Q: What does HSE06 give for an yttrium–niobium defect pair (Y_Hf–Nb_Hf) in baddeleyite-type hafnium oxide (most stable geometry for each charge state) (remark: not checked against measurements)?
A: The lowest principal value of the elastic dipole (positive if it expands the crystal) (charge 0) is 1.7 eV, the middle principal value of the elastic dipole (positive if it expands the crystal) (charge 0) is 3.8 eV and the highest principal value of the elastic dipole (positive if it expands the crystal) (charge 0) is 6.9 eV.

Q: What does HSE06 give for a zinc–magnesium defect pair (Zn_In–Mg_In) in bixbyite indium oxide (space group Ia-3) (most stable geometry for each charge state) (remark: the pair may not be bound; not checked against measurements)?
A: The lowest principal value of the elastic dipole (positive if it expands the crystal) (charge -2, Fermi level at the valence band top) is -6.7 eV, the middle principal value of the elastic dipole (positive if it expands the crystal) (charge -2, Fermi level at the valence band top) is -6.0 eV and the highest principal value of the elastic dipole (positive if it expands the crystal) (charge -2, Fermi level at the valence band top) is -5.7 eV.

Task: estimate the DD-r2SCAN result for Sr on La's site next to interstitial H in hexagonal La2O3 (space group P-3m1) (in its lowest form at each charge) (remark: the pair may not be bound; not checked against measurements).
Answer: lowest principal value of the elastic dipole (positive if it expands the crystal) (charge -2, Fermi level at the valence band top) 2.1 eV, middle principal value of the elastic dipole (positive if it expands the crystal) (charge -2, Fermi level at the valence band top) 9.1 eV and highest principal value of the elastic dipole (positive if it expands the crystal) (charge -2, Fermi level at the valence band top) 9.5 eV

Task: estimate the r²SCAN result for a vacancy–zinc defect pair (V_Al–Zn_Al) in 2H-aluminum nitride (most stable geometry for each charge state) (remark: the spin is unsure; not checked against measurements).
Answer: lowest principal value of the elastic dipole (positive if it expands the crystal) (charge -1, Fermi level at the valence band top) 3.1 eV, middle principal value of the elastic dipole (positive if it expands the crystal) (charge -1, Fermi level at the valence band top) 13.1 eV and highest principal value of the elastic dipole (positive if it expands the crystal) (charge -1, Fermi level at the valence band top) 13.5 eV

Q: What does r²SCAN give for Zr on C's site in C (space group Fd-3m) (in its lowest form at each charge)?
A: The lowest principal value of the elastic dipole (positive if it expands the crystal) (charge 0) is 22.7 eV, the middle principal value of the elastic dipole (positive if it expands the crystal) (charge 0) is 57.5 eV and the highest principal value of the elastic dipole (positive if it expands the crystal) (charge 0) is 57.5 eV.

Task: estimate the r²SCAN result for a vacancy–phosphorus defect pair (V_Hf–P_Si) in hafnon (hafnium silicate) (most stable geometry for each charge state) (remark: not checked against measurements).
Answer: lowest principal value of the elastic dipole (positive if it expands the crystal) (charge -1, Fermi level at the valence band top) -1.9 eV, middle principal value of the elastic dipole (positive if it expands the crystal) (charge -1, Fermi level at the valence band top) 5.9 eV and highest principal value of the elastic dipole (positive if it expands the crystal) (charge -1, Fermi level at the valence band top) 10.8 eV

Q: What does HSE06 give for an yttrium–magnesium defect pair (Y_Hf–Mg_Hf) in HZO (space group Pc) (ordered alloy, lowest-energy configuration for each charge state) (remark: not checked against measurements)?
A: The lowest principal value of the elastic dipole (positive if it expands the crystal) (charge -1, Fermi level at the valence band top) is -0.5 eV, the middle principal value of the elastic dipole (positive if it expands the crystal) (charge -1, Fermi level at the valence band top) is 14.5 eV and the highest principal value of the elastic dipole (positive if it expands the crystal) (charge -1, Fermi level at the valence band top) is 17.4 eV.

Task: estimate the r²SCAN result for a vacancy–scandium defect pair (V_In–Sc_In) in ZB indium phosphide (in the lowest-energy configuration along its migration path) (remark: a rival form or path lies close; this method missed its lab check).
Answer: lowest principal value of the elastic dipole (positive if it expands the crystal) (charge -3, Fermi level at the valence band top) -8.6 eV, middle principal value of the elastic dipole (positive if it expands the crystal) (charge -3, Fermi level at the valence band top) -7.4 eV and highest principal value of the elastic dipole (positive if it expands the crystal) (charge -3, Fermi level at the valence band top) -7.3 eV

Task: estimate the PBEsol result for a nitrogen interstitial defect (N_i) in cuprite (cuprous oxide) (in the lowest-energy configuration along its migration path) (remark: a rival form or path lies close; the supercell may bias an open shell's anisotropy; not checked against measurements).
Answer: lowest principal value of the elastic dipole (positive if it expands the crystal) (charge +1, Fermi level at the valence band top) 0.1 eV, middle principal value of the elastic dipole (positive if it expands the crystal) (charge +1, Fermi level at the valence band top) 0.8 eV and highest principal value of the elastic dipole (positive if it expands the crystal) (charge +1, Fermi level at the valence band top) 3.0 eV

Q: What does r²SCAN give for a bromine interstitial defect (Br_i) in wurtzite beryllium oxide (in the lowest-energy configuration along its migration path) (remark: a rival form or path lies close; not checked against measurements)?
A: The lowest principal value of the elastic dipole (positive if it expands the crystal) (charge +1, Fermi level at the valence band top) is 29.6 eV, the middle principal value of the elastic dipole (positive if it expands the crystal) (charge +1, Fermi level at the valence band top) is 35.4 eV and the highest principal value of the elastic dipole (positive if it expands the crystal) (charge +1, Fermi level at the valence band top) is 47.0 eV.

Q: What does DD-r2SCAN give for a hydrogen–vacancy defect pair (H_i–V_Cd) in sphalerite-type cadmium telluride (most stable geometry for each charge state) (remark: not checked against measurements)?
A: The lowest principal value of the elastic dipole (positive if it expands the crystal) (charge +1, Fermi level at the valence band top) is 0.0 eV, the middle principal value of the elastic dipole (positive if it expands the crystal) (charge +1, Fermi level at the valence band top) is 2.5 eV and the highest principal value of the elastic dipole (positive if it expands the crystal) (charge +1, Fermi level at the valence band top) is 5.2 eV.

Task: estimate the HSE06 result for In on Ge's site next to S on Ge's site in diamond-cubic Ge (space group Fd-3m) (in its lowest form at each charge).
Answer: lowest principal value of the elastic dipole (positive if it expands the crystal) (charge 0) 2.3 eV, middle principal value of the elastic dipole (positive if it expands the crystal) (charge 0) 8.3 eV and highest principal value of the elastic dipole (positive if it expands the crystal) (charge 0) 8.3 eV

Task: estimate the DD-r2SCAN result for Hf on Al's site next to N on O's site in alpha-Al2O3 (space group R-3c) (in its lowest form at each charge) (remark: not checked against measurements).
Answer: lowest principal value of the elastic dipole (positive if it expands the crystal) (charge 0) 18.2 eV, middle principal value of the elastic dipole (positive if it expands the crystal) (charge 0) 22.1 eV and highest principal value of the elastic dipole (positive if it expands the crystal) (charge 0) 23.9 eV

Task: estimate the r²SCAN result for Al on Si's site next to F on O's site in ZrSiO4 (space group I41/amd) (in its lowest form at each charge) (remark: the supercell may bias an open shell's anisotropy; not checked against measurements).
Answer: lowest principal value of the elastic dipole (positive if it expands the crystal) (charge -1, Fermi level at the valence band top) 9.4 eV, middle principal value of the elastic dipole (positive if it expands the crystal) (charge -1, Fermi level at the valence band top) 12.1 eV and highest principal value of the elastic dipole (positive if it expands the crystal) (charge -1, Fermi level at the valence band top) 17.6 eV

Q: What does r²SCAN give for F on N's site next to Mn on Ga's site in wurtzite GaN (space group P63mc) (in its lowest form at each charge) (remark: not checked against measurements)?
A: The lowest principal value of the elastic dipole (positive if it expands the crystal) (charge -1, Fermi level at the valence band top) is 3.9 eV, the middle principal value of the elastic dipole (positive if it expands the crystal) (charge -1, Fermi level at the valence band top) is 7.7 eV and the highest principal value of the elastic dipole (positive if it expands the crystal) (charge -1, Fermi level at the valence band top) is 18.5 eV.

Q: What does PBEsol give for a sulfur interstitial defect (S_i) in sinoite (disilicon dinitride oxide) (in the lowest-energy configuration along its migration path) (remark: a rival form or path lies close; not checked against measurements)?
A: The lowest principal value of the elastic dipole (positive if it expands the crystal) (charge 0) is 2.3 eV, the middle principal value of the elastic dipole (positive if it expands the crystal) (charge 0) is 4.5 eV and the highest principal value of the elastic dipole (positive if it expands the crystal) (charge 0) is 5.4 eV.

Task: estimate the r²SCAN result for a carbon–beryllium defect pair (C_As–Be_B) in c-boron arsenide (most stable geometry for each charge state) (remark: the pair may not be bound; not checked against measurements).
Answer: lowest principal value of the elastic dipole (positive if it expands the crystal) (charge -2, Fermi level at the valence band top) -10.5 eV, middle principal value of the elastic dipole (positive if it expands the crystal) (charge -2, Fermi level at the valence band top) -10.5 eV and highest principal value of the elastic dipole (positive if it expands the crystal) (charge -2, Fermi level at the valence band top) -7.2 eV

Task: estimate the r²SCAN result for interstitial Hf in anatase TiO2 (space group I41/amd) (in the lowest form on its migration path) (remark: not checked against measurements).
Answer: lowest principal value of the elastic dipole (positive if it expands the crystal) (charge +4, Fermi level at the valence band top) 26.1 eV, middle principal value of the elastic dipole (positive if it expands the crystal) (charge +4, Fermi level at the valence band top) 36.3 eV and highest principal value of the elastic dipole (positive if it expands the crystal) (charge +4, Fermi level at the valence band top) 38.4 eV

Q: What does r²SCAN give for a chromium interstitial defect (Cr_i) in rhombohedral lanthanum aluminate (space group R-3c) (in the lowest-energy configuration along its migration path) (remark: rough, as the host's stress is far from linear; a rival form or path lies close; the supercell may bias an open shell's anisotropy; not checked against measurements)?
A: The lowest principal value of the elastic dipole (positive if it expands the crystal) (charge +2, Fermi level at the valence band top) is 15.4 eV, the middle principal value of the elastic dipole (positive if it expands the crystal) (charge +2, Fermi level at the valence band top) is 17.8 eV and the highest principal value of the elastic dipole (positive if it expands the crystal) (charge +2, Fermi level at the valence band top) is 34.8 eV.

Task: estimate the DD-r2SCAN result for a hydrogen–aluminum defect pair (H_i–Al_Zn) in zinc-blende ZnTe (most stable geometry for each charge state) (remark: not checked against measurements).
Answer: lowest principal value of the elastic dipole (positive if it expands the crystal) (charge 0) 0.3 eV, middle principal value of the elastic dipole (positive if it expands the crystal) (charge 0) 2.1 eV and highest principal value of the elastic dipole (positive if it expands the crystal) (charge 0) 2.1 eV

Q: What does r²SCAN give for Ti on Zr's site next to interstitial O in monoclinic ZrO2 (space group P21/c) (in its lowest form at each charge) (remark: the supercell may bias an open shell's anisotropy; not checked against measurements)?
A: The lowest principal value of the elastic dipole (positive if it expands the crystal) (charge +1, Fermi level at the valence band top) is -8.2 eV, the middle principal value of the elastic dipole (positive if it expands the crystal) (charge +1, Fermi level at the valence band top) is 4.2 eV and the highest principal value of the elastic dipole (positive if it expands the crystal) (charge +1, Fermi level at the valence band top) is 6.7 eV.

Q: What does r²SCAN give for a calcium–carbon defect pair (Ca_Ga–C_O) in beta-gallium oxide (space group C2/m) (most stable geometry for each charge state) (remark: the supercell may bias an open shell's anisotropy; not checked against measurements)?
A: The lowest principal value of the elastic dipole (positive if it expands the crystal) (charge 0) is 8.7 eV, the middle principal value of the elastic dipole (positive if it expands the crystal) (charge 0) is 19.2 eV and the highest principal value of the elastic dipole (positive if it expands the crystal) (charge 0) is 20.5 eV.

Q: What does DD-r2SCAN give for a hydrogen–sodium defect pair (H_i–Na_Zn) in cubic zinc sulfide (most stable geometry for each charge state) (remark: not checked against measurements)?
A: The lowest principal value of the elastic dipole (positive if it expands the crystal) (charge 0) is 3.7 eV, the middle principal value of the elastic dipole (positive if it expands the crystal) (charge 0) is 9.7 eV and the highest principal value of the elastic dipole (positive if it expands the crystal) (charge 0) is 9.7 eV.

Q: What does r²SCAN give for a vacancy–indium defect pair (V_Ta–In_Ta) in bcc tantalum (in the lowest-energy configuration along its migration path) (remark: a rival form or path lies close; the same calculation in PBEsol missed its lab check)?
A: The lowest principal value of the elastic dipole (positive if it expands the crystal) is -7.5 eV, the middle principal value of the elastic dipole (positive if it expands the crystal) is -6.3 eV and the highest principal value of the elastic dipole (positive if it expands the crystal) is -6.3 eV.